Computed values

Within HSE06 hybrid DFT, orthorhombic Fr<sub>2</sub>LuAgI<sub>3</sub>Br<sub>3</sub> (Fmm2) (remark: doubtful: it includes the strain energy of another functional's geometry) is found to have an excess enthalpy over a mechanical mixture of Fm-3m Fr<sub>2</sub>LuAgBr<sub>6</sub> and Fm-3m Fr<sub>2</sub>LuAgI<sub>6</sub> of 5.349 meV/atom.